Computed values

formula & space group & case & method & remark & result & experimental value \\
\hline
Mg3GaAlN4 & Cc & - & optB86b-vdW & - & calculated widest gap in the density of states around EF 2.171 eV; calculated ε(lowest unoccupied) − ε(highest occupied) 2.171 eV & - \\
ordered AlAs0.875Sb0.125 & Cm & In(Al) (site 5 of 8), substituted fraction x = 1/16 & DD-RSH-CAM & - & calculated widest gap in the density of states around EF 1.729 eV; calculated ε(lowest unoccupied) − ε(highest occupied) 1.729 eV & - \\
Cd2 Te3 Zn1 & C2 & Bi(Cd) (site 1 of 3), 25% Bi doping & HSE06 & - & calculated widest gap in the density of states around EF 0.870 eV; calculated ε(lowest unoccupied) − ε(highest occupied) 0.000 eV & - \\
cubic BaSi2 & - & Zn(Si), substituted fraction x = 1/32 & HSE06 & - & calculated widest gap in the density of states around EF 0.497 eV; calculated ε(lowest unoccupied) − ε(highest occupied) 0.497 eV & undoped BaSi2 (phase not stated): band gap 1.3 eV (indirect, approximate) \\
beta-cristobalite SiO2 & I-42d & Zn(Si), substituted fraction x = 1/8 & DD-r2SCANH & - & calculated widest gap in the density of states around EF 4.917 eV; calculated ε(lowest unoccupied) − ε(highest occupied) 3.664 eV; net spin magnetization integrated over the cell 2 μB; maximum local spin moment 0.436 μB & undoped SiO2 (amorphous, fused silica): band gap 8.9 eV \\
Ga1 O3 Sc1 & C2/c & H(O) (next to 1 Ga and 2 Sc), substituted fraction x = 1/24 & HSE12s & - & calculated widest gap in the density of states around EF 4.253 eV; calculated ε(lowest unoccupied) − ε(highest occupied) 1.270 eV; net spin magnetization integrated over the cell 1 μB; maximum local spin moment 0.114 μB & - \\
ordered In0.5Al0.5S & Ima2 & Sn(Al), substituted fraction x = 1/8 & LDA & - & calculated widest gap in the density of states around EF 0.745 eV; calculated ε(lowest unoccupied) − ε(highest occupied) 0.000 eV & - \\
Ca2 S4 Sn1 & Pbam & S(Sn)^0, 28-atom supercell & GW (G0W0@r2SCAN) & - & calculated widest gap in the density of states around EF 2.057 eV; calculated ε(lowest unoccupied) − ε(highest occupied) 2.057 eV & undoped Ca2 S4 Sn1 (orthorhombic): band gap 2.32 eV \\
juangodoyite Na2CuC2O6 & - & Ag(Na), substituted fraction x = 1/8 & HSE06 & doubtful & calculated widest gap in the density of states around EF 3.489 eV & - \\
Ge5 Si1 & P2/m & Va(Ge)^0 (site 1 of 5), 72-atom supercell & HSE06 & doubtful & calculated widest gap in the density of states around EF 0.254 eV & - \\
Ba4 Nb2 O9 & P63/m & - & GW (G0W0@HSE06) & - & calculated widest gap in the density of states around EF 5.788 eV; calculated ε(lowest unoccupied) − ε(highest occupied) 5.788 eV & - \\
B1 C4 Cs1 N4 & C2/c & Va(B)^0, 40-atom supercell & DD-r2SCANH & - & calculated widest gap in the density of states around EF 5.418 eV; calculated ε(lowest unoccupied) − ε(highest occupied) 3.318 eV; net spin magnetization integrated over the cell 1 μB; maximum local spin moment 0.176 μB & - \\
H8CdC4N6S4 & P-1 & S(i)^0, 46-atom supercell & r2SCAN+D4 & - & calculated widest gap in the density of states around EF 2.561 eV; calculated ε(lowest unoccupied) − ε(highest occupied) 2.561 eV & - \\
Ba3Ti2PbO9 & Amm2 & neutral O interstitial, 30-atom cell & GGA-PBEsol & - & calculated widest gap in the density of states around EF 0.960 eV; calculated ε(lowest unoccupied) − ε(highest occupied) 0.960 eV & - \\
GaBAs2 & P3m1 & - & HISS+SOC & - & calculated widest gap in the density of states around EF 1.113 eV; calculated ε(lowest unoccupied) − ε(highest occupied) 1.113 eV & - \\
SiC2N4 & Pn-3m & - & HSE06 & doubtful: the step to a band edge, which was taken from another method's bands, may not hold here & calculated widest gap in the density of states around EF 5.430 eV; calculated ε(lowest unoccupied) − ε(highest occupied) 5.430 eV & - \\